Calculated properties

Formula  System  Theory  Remark  Result
amorphous Al2O3 film surface with an areal OH density of 7.2/nm²  (cyclopentadienyl)indium adsorbed on a full inhibitor layer of (dimethylamino)trimethylsilane (bound by SiMe3(NMe2) + H* → SiC3H9* + C2H7N; 2.7 per nm²), slab cell with a surface area of 1.11 nm²  transition-state theory on ωB97M-V//r²SCAN+rVV10  not checked against measurements; one patch of a glass that a learned potential made; the slab has a lower form; with estimated vibrations  Arrhenius activation energy of molecular desorption at 250 °C 0.63 eV; log10 of the rate coefficient for molecular desorption in s⁻¹ at 150 °C 8.6; log10 of the rate coefficient for molecular desorption in s⁻¹ at 250 °C 10.1; log10 of the rate coefficient for molecular desorption in s⁻¹ at 350 °C 11.0
amorphous HfO2 film surface with an areal OH density of 6.7/nm²  reaction O-H* + HfCpCl3 → O-Hf(C5H5)Cl2* + HCl (HfCpCl3 = trichloro(cyclopentadienyl)hafnium) at a full inhibitor layer of acetylacetone (enol) (bound by Hacac + OH* → C5H7O2* + H2O; 3.3 per nm²), slab cell with a surface area of 1.19 nm²  ωB97M-V//r²SCAN+rVV10  not checked against measurements; a surface atom is drawn up, over an unknown barrier; one patch of a glass that a learned potential made  net reaction energy with reactants and products at infinite separation 1.77 eV
disordered RuO2 layer on Ru(0001), with 3.8 OH per nm² (a model of ruthenium's native oxide)  tricarbonyl(trimethylenemethane)ruthenium adsorbed on a full inhibitor layer of pyridine (bound by pyridine → pyridine*; 1.9 per nm²), less one molecule per cell,, slab cell with a surface area of 1.57 nm²  rev-vdW-DF2//r²SCAN+rVV10  not checked against measurements; its electronic state is in doubt; one patch of a glass that a learned potential made  E_ads of the molecule (negative = bound) -0.85 eV
clean (110) surface of tungsten  reaction Hf(NMe2)4 → C8H23HfN4* + H* (by C-H scission; Hf(NMe2)4 = tetrakis(dimethylamido)hafnium) at a full inhibitor layer of butylsilane (bound by SiH3(nBu) → SiC4H11* + ½ H2; 4.7 per nm²), slab cell with a surface area of 1.48 nm²  rev-vdW-DF2//r²SCAN+rVV10  not checked against measurements; a product has no bond to the surface, and might desorb  energy of the adsorbed products relative to the separated reactants 1.27 eV